First-principles data

At the vdW-DF-cx level, Mo substituting for Ti (site 1 of 2) in HfTi5Nb2N8 (space group I4/mmm) (1 in 10) shows a density of states within about 0.4 eV of the Fermi energy of 0.437 states/eV per atom.